Computed values

* substitutional As on Si sites at the (114)[1-10] symmetric tilt grain boundary of C11b-MoSi2, one solute atom per 0.81 nm²: RPBE (remark: not checked against measurements; the fracture surfaces are metastable) Rice-Wang change in the work of separation per solute atom (negative if embrittling) (solute left where the cleavage finds it) -0.44 eV
* an O vacancy in amorphous In-Zn oxide (In:Zn = 2:1), 168-atom sample no. 7: HSE06 (relaxed in HSE06) (remark: a learned potential made the glass; not checked against measurements; corrected for the glass's own relaxation) long-range migration barrier from the deepest site (charge +2) 1.29 eV